a-Si₃N₄ terminated by F (4.3 nm⁻²) and NH (4.3 nm⁻²), Ga atom (bonded to 3 C, and to N of the surface) of intact adsorbed GaMe3, θ = 0.86 nm⁻² by r2SCAN on r2SCAN+rVV10 geometries (remark: one small patch, and a learned potential made the glass; the surface is metastable, as it has a lower form) => ground-state partial charge on Ga from Bader analysis 1.30 e, final-state partial charge on Ga from Bader analysis, including the charge of the core hole 1.57 e, adsorbate's uptake of Bader electrons in response to core ionisation (overstates the charge transfer) 0.14
Nb4N3 [I4/mmm], Ga on N's site, the lowest of the inequivalent sites by r²SCAN => q_Bader(Ga) -1.11 e, Ga site moment, m(Ga) 0 μ_B, relaxation volume ΔV_rel 13.3 Å³, nearest Ga–Nb separation 2.41 angstrom, nearest Ga–N separation 3.12 angstrom
TiB₂ [P6/mmm, No. 191], Ga diffusion via vacancies, Ti-site substitutional–vacancy pair, vacancy also on the Ti site by r²SCAN => QTAIM charge of Ga in the ground-state configuration 1.14 e, Ga magnetic moment in the lowest-energy configuration 0 μ_B, defect-induced volume change upon relaxation, lowest-energy state 0.1 Å³, closest Ga-B contact in the lowest-energy structure 2.20 angstrom, closest Ga-Ti contact in the lowest-energy structure 2.84 angstrom
GaN, F at the N position paired with S at the N position (FN–SN), charge state +1 by r²SCAN => atoms-in-molecules (AIM) charge of one gallium atom 4.4 Å from the defect's center 1.62 e